Computed values

PBEsol ΔSCF on r2SCAN+rVV10 geometries predicts that a surface Zr atom (bonded to 6 O, and to O of the adsorbate; 1.6 Å below the adsorbate-free surface's top heavy atom; one of 2 alike) beside intact adsorbed hexafluoroacetylacetone (enol) on hydroxylated monoclinic ZrO2(-111), with 4.5 bridging OH per nm² (coverage 0.75 per nm²) (remark: its lab check passed, but had no case like this; its calibration, in a metal, may not carry over; at best metastable, as a reacted form is lower; a bond of the surface opens; less sure for a transition metal in a compound) has a Zr 3d5/2 core-level binding energy (CLBE, from the surface's pre-adsorption vacuum level, aligned to one measured peak) of 185.61 eV.